DFT results

amorphous In-Ga-Zn oxide (In:Ga:Zn = 10:1:1), nearest metal to an H on metal at interstitial H (charge -1) by HSE06 on r2SCAN geometries (remark: such values missed their lab check, which had only other elements; a learned potential made the glass; some sites include a lasting rearrangement of the glass; most sites probably have a lower form) => mean abs(C_Q) of ¹¹⁵In over 14 sites where the atom is In 267 MHz, lower end of the range of ¹¹⁵In C_Q magnitudes at 14 indium sites 188 MHz, largest absolute ¹¹⁵In quadrupole coupling constant C_Q among 14 sites where the atom is In 403 MHz, 1σ dispersion in the magnitude of C_Q (e²qQ/h) for ¹¹⁵In over 14 indium sites 64 MHz, size of the quadrupole coupling C_Q of ¹¹⁵In (mean over the 4 sites where it's bonded to 4 O and 1 H) 304 MHz, size of the quadrupole coupling C_Q of ¹¹⁵In (mean over the 10 sites where it's bonded to 5 O and 1 H) 251 MHz
low-density a-InGaZnO4 (ρ = 4.75 g/cm³), Zn atom (bonded to 4 O and 1 H; to 4 O without the defect; 2.13 Å from the defect) at interstitial H (charge -1; as H on metal; nearest metals Zn at 1.6 Å, In at 2.1 Å, Zn at 2.1 Å, Ga at 3.0 Å and In at 3.2 Å) by r²SCAN (remark: such values missed their lab check; a learned potential made the glass; usually not the lowest form at this charge) => QCC C_Q for Zn-67 41.7 MHz, η (EFG) 0.52
tBuCOOH adsorbed on amorphous SiO2 with 2.1 OSiMe3 and 2.1 OH per nm², coverage 0.69 per nm², intact by RPBE-D3//r2SCAN+rVV10 (remark: not checked against measurements; distant slab atoms move, so it may depend on the cell's size; one small patch, and a learned potential made the glass; the surface is metastable, as it has a lower form; at best metastable, as a reacted form is lower in r2SCAN+rVV10) => adsorption energy (negative if bound) -0.71 eV
Cl substituting for Si at the coincidence interface of C54 TiSi2(001) with Ti-terminated TiN(111), one solute atom per 1.38 nm², matched at 7:19 surface cells, rotated by 4.2°, TiN strained by -3.1% and -3.6%, with a the shortest axis and c the longest by r²SCAN (remark: not checked against measurements; an idealized interface, with no sites tried inside the TiN; may not be fully relaxed; the host has moments that may be an artifact; the interface was relaxed in a higher electronic state; the fracture surfaces are metastable; the conductor would break within itself first) => bulk-to-free-surface segregation energy of a substitutional solute, bulk TiSi2 to TiSi2 fracture surface (negative ⇒ segregation favoured) -3.23 eV